RPBE-D3//r2SCAN+rVV10 run on SiMe3(OH) adsorbed on bare Si(100), with buckled dimers (p(2×2)), coverage 0.85 per nm², intact (remark: the same calculation in r2SCAN+rVV10 missed its lab check; at best metastable, as a reacted form is lower in r2SCAN+rVV10) finished: adsorbate binding energy Eb (more negative = stronger binding) = -1.07 eV